First-principles data

According to ωB97X-D3(BJ), the gas-phase reaction Hf(CH3)2Cp2 + cyclo[OSiH2OSiH2OSiH2] → Hf(OSiH2OSiH2OSiH2(cyclo[CHCHCHCHCH]))(CH3)2Cp (second reactant: a molecular model of a siloxane ring of three Si; surface modeled: silica) has a reaction entropy at 298 K and 1 bar of -125.8 J/(mol K) and a zero-point contribution to the reaction enthalpy of -6.9 kJ/mol.
According to ωB97X-D3(BJ), gas-phase ligand exchange between TiBr4 and SiH2I2 to form TiBr3I and SiH2BrI has a reaction entropy at 298 K and 1 bar of 15.9 J/(mol K) and a zero-point contribution to the reaction enthalpy of 0.4 kJ/mol.